crystal  symmetry  theory  remark  energy of mixing from CsTl2NbTe4 and CsIn2NbTe4 in the I-42m structure [meV/atom]
Cs1 In1 Nb1 Te4 Tl1  I222, No. 23  LDA  doubtful: it includes the strain energy of another functional's geometry  -2.969